formula  case  theory  remark  result
amorphous InGaZnO4 of low density (5.53 g/cm³)  O atom (bonded to 1 In, 2 Ga and 1 Zn; 3.66 Å from the defect) at an O vacancy (charge 0; the missing O was bonded to 1 Ga and 3 Zn; nearest metals Zn at 1.7 Å, Ga at 1.8 Å, Zn at 2.2 Å, Zn at 3.3 Å and Zn at 3.5 Å)  r²SCAN  not checked against measurements; a learned potential made the glass; with the core hole its sign may differ  initial-state O 1s core-level binding energy shift relative to the O average in the defect-free film 0.01 eV; O 1s binding energy shift in the initial-state approximation, relative to the same atom without the defect -0.14 eV
amorphous In-Ga-Zn oxide (In:Ga:Zn = 2:3:1)  O atom (bonded to 2 In and 1 Ga; 3.20 Å from the defect) at an O vacancy holding one H (charge +1; as H on metal; the missing O was bonded to 1 In and 2 Ga; nearest metals Ga at 2.0 Å, In at 2.0 Å, Ga at 2.4 Å, Ga at 3.5 Å and Zn at 3.5 Å)  r²SCAN  not checked against measurements; a learned potential made the glass; without the cell's charged background, about 0.2 eV higher per unit of positive charge; with the core hole its sign may differ  initial-state O 1s core-level binding energy shift relative to the O average in the defect-free film 0.04 eV; O 1s binding energy shift in the initial-state approximation, relative to the same atom without the defect 0.04 eV
In-Ga-Zn oxide (amorphous, 2:1:1 metal atomic ratio)  O atom (bonded to 1 In, 2 Ga and 1 Zn; 3.28 Å from the defect) at an O vacancy (charge 0; the missing O was bonded to 2 Ga and 1 Zn; nearest metals Zn at 1.5 Å, Ga at 1.6 Å, Ga at 2.3 Å, Ga at 2.5 Å and Ga at 3.4 Å)  r²SCAN  not checked against measurements; a learned potential made the glass; with the core hole its sign may differ  initial-state O 1s core-level binding energy shift relative to the O average in the defect-free film 0.54 eV; O 1s binding energy shift in the initial-state approximation, relative to the same atom without the defect -0.21 eV
amorphous In-Ga-O with In:Ga = 1:5  O atom (bonded to 2 In and 2 Ga; 2.88 Å from the defect) at an O vacancy holding one H (charge -1; as H on metal; the missing O was bonded to 1 In and 2 Ga; nearest metals Ga at 1.9 Å, In at 2.0 Å, Ga at 2.4 Å, Ga at 3.4 Å and Ga at 3.6 Å)  r²SCAN  not checked against measurements; a learned potential made the glass; metals trap two of the electrons, and in HSE06 such forms are almost never as stable as charge +1; without the cell's charged background, about 0.2 eV higher per unit of positive charge; with the core hole its sign may differ  initial-state O 1s core-level binding energy shift relative to the O average in the defect-free film -0.04 eV; O 1s binding energy shift in the initial-state approximation, relative to the same atom without the defect -0.38 eV
amorphous In-Ga-Zn oxide (In:Ga:Zn = 1:3:2)  O atom (bonded to 1 Ga and 3 Zn; 3.93 Å from the defect) at interstitial H (charge -1; as H on metal; nearest metals Ga at 1.5 Å, Zn at 2.6 Å, Ga at 3.0 Å, Ga at 3.0 Å and Ga at 3.1 Å)  r²SCAN  not checked against measurements; a learned potential made the glass; usually not the lowest form at this charge; without the cell's charged background, about 0.2 eV higher per unit of positive charge; with the core hole its sign may differ  initial-state O 1s core-level binding energy shift relative to the O average in the defect-free film 0.49 eV; O 1s binding energy shift in the initial-state approximation, relative to the same atom without the defect -0.09 eV
In-Ga-Zn oxide (amorphous, 2:2:1 metal atomic ratio)  O atom (bonded to 2 In, 1 Ga and 1 Zn; 2.81 Å from the defect) at interstitial H (charge -1; as a hydroxyl; nearest metals Zn at 2.3 Å, Zn at 2.4 Å, Ga at 2.7 Å, Zn at 2.7 Å and Ga at 2.7 Å)  r²SCAN  not checked against measurements; a learned potential made the glass; the structure isn't a minimum in HSE06; metals trap two of the electrons, and in HSE06 such forms are almost never as stable as charge +1; without the cell's charged background, about 0.2 eV higher per unit of positive charge; with the core hole its sign may differ  initial-state O 1s core-level binding energy shift relative to the O average in the defect-free film 0.16 eV; O 1s binding energy shift in the initial-state approximation, relative to the same atom without the defect 0.02 eV
In-Ga-Zn oxide (amorphous, 1:3:6 metal atomic ratio)  O atom (bonded to 1 In, 1 Ga and 1 Zn; 2.96 Å from the defect) at interstitial H (charge -1; as a hydroxyl; nearest metals Ga at 2.3 Å, Zn at 2.4 Å, Zn at 2.5 Å, Zn at 2.6 Å and Zn at 2.6 Å)  r²SCAN  not checked against measurements; a learned potential made the glass; metals trap two of the electrons, and in HSE06 such forms are almost never as stable as charge +1; includes a lasting rearrangement of the glass; without the cell's charged background, about 0.2 eV higher per unit of positive charge; with the core hole its sign may differ  initial-state O 1s core-level binding energy shift relative to the O average in the defect-free film 0.08 eV; O 1s binding energy shift in the initial-state approximation, relative to the same atom without the defect 0.18 eV
In-Ga-Zn oxide (amorphous, 3:1:2 metal atomic ratio)  O atom (bonded to 1 In and 2 Ga; 3.50 Å from the defect) at an O vacancy (charge 0; the missing O was bonded to 2 In and 1 Ga; nearest metals In at 1.7 Å, In at 1.9 Å, Ga at 2.3 Å, In at 3.3 Å and In at 3.7 Å)  r²SCAN  not checked against measurements; a learned potential made the glass; it may ionize in a larger cell; with the core hole its sign may differ  initial-state O 1s core-level binding energy shift relative to the O average in the defect-free film 0.54 eV; O 1s binding energy shift in the initial-state approximation, relative to the same atom without the defect -0.01 eV
amorphous In-Zn-O with In:Zn = 5:1  O atom (bonded to 3 In and 1 Zn; 3.48 Å from the defect) at interstitial H (charge -1; as H on metal; nearest metals Zn at 1.6 Å, In at 1.9 Å, In at 2.9 Å, Zn at 3.1 Å and In at 3.5 Å)  r²SCAN  not checked against measurements; a learned potential made the glass; usually not the lowest form at this charge; without the cell's charged background, about 0.2 eV higher per unit of positive charge; with the core hole its sign may differ  initial-state O 1s core-level binding energy shift relative to the O average in the defect-free film -0.01 eV; O 1s binding energy shift in the initial-state approximation, relative to the same atom without the defect 0.11 eV
In-Ga-Zn oxide (amorphous, 2:1:2 metal atomic ratio)  O atom (bonded to 2 In and 1 Zn; 2.48 Å from the defect) at interstitial H (charge -1; as H on metal; nearest metals In at 1.8 Å, Zn at 1.8 Å, In at 3.0 Å, Zn at 3.1 Å and Zn at 3.2 Å)  r²SCAN  not checked against measurements; a learned potential made the glass; usually not the lowest form at this charge; without the cell's charged background, about 0.2 eV higher per unit of positive charge; with the core hole its sign may differ  initial-state O 1s core-level binding energy shift relative to the O average in the defect-free film -0.61 eV; O 1s binding energy shift in the initial-state approximation, relative to the same atom without the defect -0.23 eV
In-Ga-Zn oxide (amorphous, 4:1:1 metal atomic ratio)  O atom (bonded to 1 In and 2 Ga; 3.39 Å from the defect) at an O vacancy (charge 0; the missing O was bonded to 3 In and 1 Zn; nearest metals In at 1.9 Å, In at 2.0 Å, In at 2.4 Å, Zn at 2.7 Å and Ga at 3.6 Å)  r²SCAN  not checked against measurements; a learned potential made the glass; it may ionize in a larger cell; with the core hole its sign may differ  initial-state O 1s core-level binding energy shift relative to the O average in the defect-free film -0.34 eV; O 1s binding energy shift in the initial-state approximation, relative to the same atom without the defect -0.01 eV
amorphous In-Zn oxide (In:Zn = 2:1)  O atom (bonded to 2 In and 1 Zn; 2.90 Å from the defect) at an O vacancy holding one H (charge +1; as H on metal; the missing O was bonded to 4 In; nearest metals In at 2.1 Å, In at 2.2 Å, In at 2.6 Å, In at 3.0 Å and In at 3.5 Å)  r²SCAN  not checked against measurements; a learned potential made the glass; without the cell's charged background, about 0.2 eV higher per unit of positive charge; with the core hole its sign may differ  initial-state O 1s core-level binding energy shift relative to the O average in the defect-free film -0.23 eV; O 1s binding energy shift in the initial-state approximation, relative to the same atom without the defect 0.23 eV
amorphous In-Ga-Zn oxide (In:Ga:Zn = 10:1:1)  O atom (bonded to 4 In; 3.94 Å from the defect) at an O vacancy holding one H (charge +1; as H on metal; the missing O was bonded to 4 In; nearest metals In at 2.0 Å, In at 2.3 Å, In at 2.6 Å, In at 2.7 Å and Ga at 3.4 Å)  r²SCAN  not checked against measurements; a learned potential made the glass; without the cell's charged background, about 0.2 eV higher per unit of positive charge; with the core hole its sign may differ  initial-state O 1s core-level binding energy shift relative to the O average in the defect-free film 0.36 eV; O 1s binding energy shift in the initial-state approximation, relative to the same atom without the defect 0.10 eV
amorphous In-Zn-O with In:Zn = 1:3  O atom (neighbours Zn at 1.93 Å (which has 4 O), Zn at 1.98 Å (4 O), Zn at 2.05 Å (4 O), In at 2.22 Å (6 O); 2.14 Å from the defect) at an O vacancy (charge +2; the missing O was bonded to 3 In and 1 Zn; nearest metals Zn at 1.7 Å, In at 2.6 Å, In at 2.7 Å, In at 2.8 Å and Zn at 3.2 Å)  r²SCAN  not checked against measurements; a learned potential made the glass; includes a lasting rearrangement of the glass; without the cell's charged background, about 0.2 eV higher per unit of positive charge; with the core hole its sign may differ  initial-state O 1s core-level binding energy shift relative to the O average in the defect-free film 0.08 eV; O 1s binding energy shift in the initial-state approximation, relative to the same atom without the defect 0.44 eV
amorphous In-Ga-Zn oxide (In:Ga:Zn = 1:1:2)  O atom (bonded to 1 In, 1 Ga and 1 Zn; 2.73 Å from the defect) at interstitial H (charge +1; as a hydroxyl; nearest metals Zn at 2.2 Å, Zn at 2.5 Å, In at 2.6 Å, In at 2.8 Å and In at 2.8 Å)  r²SCAN  not checked against measurements; a learned potential made the glass; without the cell's charged background, about 0.2 eV higher per unit of positive charge; with the core hole its sign may differ  initial-state O 1s core-level binding energy shift relative to the O average in the defect-free film -0.59 eV; O 1s binding energy shift in the initial-state approximation, relative to the same atom without the defect 0.11 eV
In-Ga-Zn oxide (amorphous, 4:2:3 metal atomic ratio)  O atom (bonded to 2 Ga and 1 Zn; 3.89 Å from the defect) at interstitial H (charge -1; as H on metal; nearest metals In at 1.8 Å, In at 2.0 Å, Ga at 2.1 Å, In at 2.6 Å and In at 3.5 Å)  r²SCAN  not checked against measurements; a learned potential made the glass; usually not the lowest form at this charge; without the cell's charged background, about 0.2 eV higher per unit of positive charge; with the core hole its sign may differ  initial-state O 1s core-level binding energy shift relative to the O average in the defect-free film -0.36 eV; O 1s binding energy shift in the initial-state approximation, relative to the same atom without the defect -0.24 eV
amorphous Ga-Zn oxide (Ga:Zn = 5:1)  O atom (bonded to 2 Ga and 1 Zn; 3.61 Å from the defect) at interstitial H (charge +1; as a hydroxyl; nearest metals Ga at 2.3 Å, Ga at 2.4 Å, Ga at 2.5 Å, Ga at 2.5 Å and Ga at 3.1 Å)  r²SCAN  not checked against measurements; a learned potential made the glass; without the cell's charged background, about 0.2 eV higher per unit of positive charge; with the core hole its sign may differ  initial-state O 1s core-level binding energy shift relative to the O average in the defect-free film -0.12 eV; O 1s binding energy shift in the initial-state approximation, relative to the same atom without the defect -0.03 eV
amorphous In-Ga-O with In:Ga = 3:1  O atom (bonded to 2 In and 1 Ga; to 3 In and 1 Ga without the defect; 2.05 Å from the defect) at an O vacancy (charge 0; the missing O was bonded to 4 In; nearest metals In at 1.9 Å, In at 2.1 Å, In at 2.3 Å, In at 3.0 Å and Ga at 3.2 Å)  r²SCAN  not checked against measurements; a learned potential made the glass; it may ionize in a larger cell; with the core hole its sign may differ  initial-state O 1s core-level binding energy shift relative to the O average in the defect-free film 0.17 eV; O 1s binding energy shift in the initial-state approximation, relative to the same atom without the defect 0.14 eV
amorphous Ga-Zn-O with Ga:Zn = 1:5  O atom (bonded to 2 Ga and 1 Zn; 3.38 Å from the defect) at an O vacancy (charge +2; the missing O was bonded to 1 Ga and 3 Zn; nearest metals Zn at 2.3 Å, Zn at 2.4 Å, Ga at 2.7 Å, Zn at 2.7 Å and Zn at 3.2 Å)  r²SCAN  not checked against measurements; a learned potential made the glass; without the cell's charged background, about 0.2 eV higher per unit of positive charge; with the core hole its sign may differ  initial-state O 1s core-level binding energy shift relative to the O average in the defect-free film 0.47 eV; O 1s binding energy shift in the initial-state approximation, relative to the same atom without the defect 0.28 eV
a-In2O3  O atom (bonded to 4 In; 2.81 Å from the defect) at an O vacancy holding one H (charge +1; as H on metal; the missing O was bonded to 4 In; nearest metals In at 2.2 Å, In at 2.2 Å, In at 2.4 Å, In at 2.6 Å and In at 3.6 Å)  r²SCAN  not checked against measurements; a learned potential made the glass; includes a lasting rearrangement of the glass; without the cell's charged background, about 0.2 eV higher per unit of positive charge; with the core hole its sign may differ  initial-state O 1s core-level binding energy shift relative to the O average in the defect-free film 0.67 eV; O 1s binding energy shift in the initial-state approximation, relative to the same atom without the defect 0.17 eV
amorphous In-Ga-O with In:Ga = 1:1  O atom (bonded to 2 In and 1 Ga; 3.17 Å from the defect) at interstitial H (charge +1; as a hydroxyl; nearest metals In at 2.6 Å, Ga at 2.8 Å, In at 2.8 Å, Ga at 3.0 Å and Ga at 3.0 Å)  r²SCAN  not checked against measurements; a learned potential made the glass; without the cell's charged background, about 0.2 eV higher per unit of positive charge; with the core hole its sign may differ  initial-state O 1s core-level binding energy shift relative to the O average in the defect-free film -0.15 eV; O 1s binding energy shift in the initial-state approximation, relative to the same atom without the defect 0.02 eV
In-Ga-Zn oxide (amorphous, 3:1:1 metal atomic ratio)  O atom (bonded to 2 In, 1 Ga and 1 Zn; 3.86 Å from the defect) at an O vacancy (charge 0; the missing O was bonded to 3 In; nearest metals In at 1.9 Å, In at 1.9 Å, In at 2.0 Å, Ga at 3.5 Å and In at 3.8 Å)  r²SCAN  not checked against measurements; a learned potential made the glass; with the core hole its sign may differ  initial-state O 1s core-level binding energy shift relative to the O average in the defect-free film 0.21 eV; O 1s binding energy shift in the initial-state approximation, relative to the same atom without the defect -0.03 eV
amorphous In-Ga-Zn oxide (In:Ga:Zn = 1:2:1)  O atom (bonded to 2 In and 1 Ga; 2.40 Å from the defect) at an O vacancy (charge 0; the missing O was bonded to 1 In and 2 Ga; nearest metals In at 1.6 Å, Ga at 1.7 Å, Ga at 2.9 Å, In at 3.1 Å and Zn at 3.4 Å)  r²SCAN  not checked against measurements; a learned potential made the glass; includes a lasting rearrangement of the glass; with the core hole its sign may differ  initial-state O 1s core-level binding energy shift relative to the O average in the defect-free film 0.51 eV; O 1s binding energy shift in the initial-state approximation, relative to the same atom without the defect 0.04 eV
amorphous In-Ga oxide (In:Ga = 2:1)  O atom (neighbours In at 2.12 Å (which has 6 O), In at 2.16 Å (5 O), In at 2.20 Å (7 O), In at 2.27 Å (6 O)), defect-free, quenched sample 2  r²SCAN  not checked against measurements; a learned potential made the glass  initial-state O 1s core-level binding energy shift relative to the O average in the defect-free film -0.58 eV
amorphous In-Ga-Zn oxide (In:Ga:Zn = 1:1:4)  O atom (bonded to 1 Ga and 3 Zn; 3.92 Å from the defect) at interstitial H (charge -1; as a hydroxyl; nearest metals Zn at 2.3 Å, In at 2.6 Å, Ga at 2.7 Å, In at 2.8 Å and Ga at 2.8 Å)  r²SCAN  not checked against measurements; a learned potential made the glass; it may ionize in a larger cell; metals trap two of the electrons, and in HSE06 such forms are almost never as stable as charge +1; without the cell's charged background, about 0.2 eV higher per unit of positive charge; with the core hole its sign may differ  initial-state O 1s core-level binding energy shift relative to the O average in the defect-free film -0.43 eV; O 1s binding energy shift in the initial-state approximation, relative to the same atom without the defect 0.26 eV
amorphous In-Zn-O with In:Zn = 1:5  O atom (bonded to 4 Zn; 2.96 Å from the defect) at an O vacancy holding two H (charge 0; as two H on metals; the missing O was bonded to 1 In and 3 Zn; nearest metals Zn at 2.0 Å, Zn at 2.1 Å, In at 2.4 Å, Zn at 2.6 Å and Zn at 2.6 Å)  r²SCAN  not checked against measurements; a learned potential made the glass; with the core hole its sign may differ  initial-state O 1s core-level binding energy shift relative to the O average in the defect-free film -0.17 eV; O 1s binding energy shift in the initial-state approximation, relative to the same atom without the defect 0.09 eV
amorphous In-Ga-Zn oxide (In:Ga:Zn = 1:4:1)  O atom (bonded to 1 In and 2 Ga; 2.41 Å from the defect) at interstitial H (charge +1; as a hydroxyl; nearest metals Ga at 2.5 Å, In at 2.7 Å, Ga at 2.8 Å, In at 3.1 Å and Ga at 3.2 Å)  r²SCAN  not checked against measurements; a learned potential made the glass; without the cell's charged background, about 0.2 eV higher per unit of positive charge; with the core hole its sign may differ  initial-state O 1s core-level binding energy shift relative to the O average in the defect-free film -0.01 eV; O 1s binding energy shift in the initial-state approximation, relative to the same atom without the defect 0.23 eV